* Ca2 O8 Se3 (P-1): r2SCAN mean phonon frequency (Ca) 210 cm-1, mean phonon frequency (Se) 251 cm-1, mean phonon frequency (O) 418 cm-1
* MoSi2-type Zr2Pd (I4/mmm): r2SCAN mean phonon frequency (Zr) 157 cm-1, mean phonon frequency (Pd) 84 cm-1
* Pb3 Th1 (Pm-3m): r2SCAN mean phonon frequency (Th) 57 cm-1, mean phonon frequency (Pb) 68 cm-1
* Ca1 Mg2 S3 (P-3m1): r2SCAN mean phonon frequency (Ca) 201 cm-1, mean phonon frequency (Mg) 210 cm-1, mean phonon frequency (S) 226 cm-1
* Al3 Ge2 O14 Sb1 Sr3 (P321): r2SCAN mean phonon frequency (Sr) 134 cm-1, mean phonon frequency (Al) 459 cm-1, mean phonon frequency (Ge) 304 cm-1, mean phonon frequency (Sb) 245 cm-1, mean phonon frequency (O) 469 cm-1
* wurtzite cadmium monoxide: r2SCAN mean phonon frequency 253 cm-1, Debye temperature of the mean phonon frequency 486 K, widest phonon gap 119 cm-1, zero point energy 47.1 meV/atom, isochoric specific heat at 298 K 0.332 J/(g K); vs experimental value: CdO (NaCl type, Fm-3m): Debye temperature = 255 K (298 K, diffraction, X-ray Debye-Waller factors)
* Cu2 Hg1 Se4 Sn1 (Pmn21): r2SCAN+rVV10 mean phonon frequency (Cu) 120 cm-1, mean phonon frequency (Hg) 59 cm-1, mean phonon frequency (Sn) 136 cm-1, mean phonon frequency (Se) 152 cm-1
* Ag1 Ga1 Mg2 Te4 (I-42m): r2SCAN+rVV10 mean phonon frequency (Ag) 75 cm-1, mean phonon frequency (Mg) 231 cm-1, mean phonon frequency (Ga) 162 cm-1, mean phonon frequency (Te) 103 cm-1
* B2 Ba2 Mg2 O10 Te1 (Cmce): r2SCAN mean phonon frequency (Ba) 110 cm-1, mean phonon frequency (Mg) 296 cm-1, mean phonon frequency (B) 909 cm-1, mean phonon frequency (Te) 256 cm-1, mean phonon frequency (O) 469 cm-1
* lithium nitride hydride (I41/a): r2SCAN mean phonon frequency (Li) 402 cm-1, mean phonon frequency (N) 409 cm-1, mean phonon frequency (H) 812 cm-1
* Cu2 Hg1 Se4 Si1 (I-42m): r2SCAN mean phonon frequency 157 cm-1, Debye temperature of the mean phonon frequency 302 K, widest phonon gap 155 cm-1, zero point energy 29.3 meV/atom, isochoric specific heat at 298 K 0.279 J/(g K)
* Gd1 Sn6 V6 (P6/mmm): r2SCAN mean phonon frequency (Gd) 106 cm-1, mean phonon frequency (V) 209 cm-1, mean phonon frequency (Sn) 129 cm-1